DFT results

| Compound | Symmetry | System | Theory | Remark | Enthalpy of formation [eV atom⁻¹] |
|---|---|---|---|---|---|
| rhombohedral YSc3Al4N8 | R-3m | - | rev-vdW-DF2 | doubtful: it includes the strain energy of another functional's geometry | -1.7 |
| orthorhombic HfTa3Se5O3 | Pmm2 | - | PBEsol | - | -1.4 |
| CoCrS2Br2 | - | 2D slab | PBEsol | - | -0.6 |
| tetragonal SnGe2Se3 | I4/mmm | - | SevenNet-l3i5 (machine-learned potential) | - | -0.3 |
| orthorhombic B8N7Sb | Fmm2 | - | rev-vdW-DF2 | - | -0.4 |
| rhombohedral SrAl2ZrO6 | R32 | - | TPSS | doubtful: it includes the strain energy of another functional's geometry | -3.1 |
| monoclinic WGeSi | Cm | - | SevenNet-0 (machine-learned potential) | - | -0.2 |
| tetragonal LuTiAl2O6 | P4/mmm | - | SevenNet-0 (machine-learned potential) | - | -2.7 |
| hexagonal Al2Ta | P6/mmm | - | PBE | doubtful: it includes the strain energy of another functional's geometry | -0.1 |
| tetragonal WBiO4 | I41/a | - | PBEsol | - | -1.7 |
| GaAlS3 | Cm | - | PW91 | - | -0.8 |
| Al5P2As3 | Imm2 | - | WC | - | -0.5 |